## monoclinic HfO2 (space group P21/c), F on O's site next to Sr on Hf's site, charge 0, spin 1/2, on the O site with 3 Hf at a mean 2.08 Å, about C1 symmetry, nucleus: O with 2 Hf at 2.03 to 2.10 Å, 1 O at 2.09 Å and 1 Sr at 2.37 Å, with the most spin
r²SCAN on HSE06 geometries results
remark: this charge is never the stable one; in a test radical the isotropic part was over 25% off the all-electron value
isotropic ¹⁷O hyperfine coupling a: -82.6 MHz
axial ¹⁷O hyperfine coupling b (A∥ = a + 2b): -86.9 MHz

## dissociation of adsorbed CH3Cl into adsorbed CH3 and Cl on the Hf/N-terminated HfN(100) surface
harmonic transition-state theory on optB88-vdW//rev-vdW-DF2 results
remark: the same calculation in rev-vdW-DF2 missed its lab check on barriers
log10 of the forward rate constant in s⁻¹ (200 °C): 12.6
log10 of the forward rate constant in s⁻¹ (300 °C): 12.7
log10 of the forward rate constant in s⁻¹ (400 °C): 12.7
log10 of the backward rate constant in s⁻¹ (300 °C, per site at unit coverages): -14.1
log10 of the reaction probability per collision from the gas (300 °C): 0.0

## gaseous B(CF3)Cl2, name: dichloro(trifluoromethyl)borane
binary-encounter-Bethe (BEB) theory on Hartree-Fock orbitals with an ωB97M-V threshold results
remark: this method missed its lab check
peak total electron-impact ionization cross section: 10.9 Å²

## GaAs, Hf at the Ga position (HfGa), charge 0, spin 1/2, about D2 symmetry, nucleus: Ga with 4 As at 2.45 to 2.46 Å, 4.04 Å from the atom with the most spin, mean of 4 alike
DD-PBE0 on HSE06 geometries results
remark: the isotropic part lacks core polarization
isotropic ⁶⁹Ga hyperfine coupling a: 113 MHz
axial ⁶⁹Ga hyperfine coupling b (A∥ = a + 2b): 1.62 MHz

## HfZrO4 (space group Pc), Al at the Hf position complexed with La at the Hf position (AlHf–LaHf), polar orthorhombic phase, Hf and Zr in alternate (001) planes, charge -1, spin 1/2, about C1 symmetry, nucleus: Zr with 7 O at 2.06 to 2.29 Å, 3.55 Å from the atom with the most spin
PBEsol on HSE06 geometries results
remark: this charge is never the stable one; the isotropic part lacks core polarization
axial ⁹¹Zr hyperfine coupling b (A∥ = a + 2b): -0.51 MHz

## zinc-blende CdTe (space group F-43m), Nb on Cd's site, net spin 1 μB at charge +2 and 2 μB at charge +1
HISS results
remark: such values missed their lab check
relaxation energy (charge +2, from the geometry of charge +1): 0.30 eV
Huang Rhys factor (charge +2, from the geometry of charge +1): 20
effective phonon energy (charge +2, along the +2/+1 configuration coordinate): 14 meV
relaxation energy (charge +1, from the geometry of charge +2): 0.32 eV
Huang Rhys factor (charge +1, from the geometry of charge +2): 21
effective phonon energy (charge +1, along the +2/+1 configuration coordinate): 15 meV

## 4H-SiC (space group P63mc), Ga at the Si position complexed with Ti at the Si position (GaSi–TiSi), 4H polytype, charge 0, spin 1/2, on the hexagonal site of Si and the quasi-cubic site of Si, about Cs symmetry, nucleus: Si with 4 C at 1.86 to 1.89 Å, 1.86 Å from the atom with the most spin, mean of 2 alike
r²SCAN on HSE06 geometries results
remark: probably depends on the cell's size
net spin on the atom (in its Voronoi cell): 0.000 electrons

## hexagonal SiC (4H, P6₃mc) with 1.3×10²¹ Pb atoms/cm³ occupying 2.78% of the Si positions, periodic array of neutral dopants, site beside 4 C (hexagonal), at the undoped r2SCAN lattice, site symmetry 3m, no spin-orbit coupling
TASK on r²SCAN geometries results
remark: not checked against measurements; another form is close in energy, and other methods may prefer it
dopant scattering potential for electrons (rms matrix element times cell volume, between states 0.79 Å⁻¹ apart and 0.40 eV from the band edge): 16 eV Å³

## hafnon (HfSiO4), Si antisite on the Hf site complexed with Y at the Hf position (SiHf–YHf), charge -2, C1 symmetry, atom: the defect's Si, with 3 O as neighbours
DFT (r2SCAN) results
on-site force constant (stiffest axis, with all other atoms held): 25.0 eV/Å²
on-site force constant (middle axis, with all other atoms held): 18.6 eV/Å²
on-site force constant (softest axis, with all other atoms held): 15.0 eV/Å²

## AlAs (space group F-43m), interstitial Cu at the As core of the 90° Shockley partial, Burgers vector 1/6⟨112⟩, line along ⟨110⟩, glide plane (111), core structure: glide set, with the double-period reconstruction, one defect per 16.1 Å of line
DFT (r2SCAN) results
distance from Cu to its nearest atom (at the core, charge -1): 2.30 Å
Löwdin charge of Cu (at the core, charge -1): 0.77 e
distance of its best site from the core's centre (charge -1): 0.9 Å
excess Voronoi volume of its best site in the clean core (charge -1): 1.7 %

## lattice diffusion of Ta in Rh
DFT (PBEsol) results
remark: the same calculation in r2SCAN missed its lab check
migration barrier of the pair of substitutional Ta and a vacancy on Rh sites: 2.12 eV

## Sr/Nb co-substituted Pca2₁ HfO2 (Sr on 3.12% of cation sites, Nb on 6.25% of cation sites), stress-free, one quasi-random Hf29Nb2SrO64 cell, lowest unconstrained path found for polarization reversal in 32 formula units
HSE06 on r²SCAN+rVV10 geometries results
calculated band gap (at the transition state): 4.6 eV

## 2H-phase WS2 (P63/mmc) with 1% Sb-for-S substitution (dopant concentration 3.7×10²⁰ cm⁻³), bulk layered crystal, periodic array of neutral dopants, at the undoped r2SCAN+rVV10 lattice, no spin-orbit coupling
TASK on r²SCAN+rVV10 geometries results
remark: the same calculation in HSE06 missed its lab check
calculated change in the band gap on doping (between the host-like band edges): -0.047 eV

## amorphous Ga-Zn-O with Ga:Zn = 2:1, O atom (bonded to 2 Ga and 1 Zn; 2.91 Å from the defect) at an O vacancy holding one H (charge -1; as H on metal; the missing O was bonded to 2 Ga and 2 Zn; nearest metals Ga at 1.8 Å, Zn at 2.1 Å, Zn at 2.1 Å, Ga at 2.4 Å and Ga at 3.3 Å)
HSE06 on r²SCAN geometries results
remark: such values missed their lab check; a learned potential made the glass; metals trap two of the electrons; includes a lasting rearrangement of the glass
quadrupole coupling C_Q of ¹⁷O: 5.97 MHz

## dissociation of adsorbed MoOCl3 into adsorbed MoCl3 and O on H-precovered Mo(110) (10.7 H atoms per nm²), 1.12 nm² cell
optB88-vdW//rev-vdW-DF2 results
remark: the same calculation in rev-vdW-DF2 missed its lab check on clean surfaces' barriers; it may split as it lands
activation barrier from the adsorbed reactant: 0.34 eV

## clean TiC(100) surface, ordered monolayer of the phosphonic acid C12H27O3P (R-PO(OH)2 → RPO3H* + ½ H2, R = dodecyl), 3.57 molecules per nm², 1 per cell
optB88-vdW on rev-vdW-DF2 geometries results
remark: this kind of calculation missed its lab check; such changes were mostly too negative; noisy by about 0.05 eV
change in work function on coating: -0.15 eV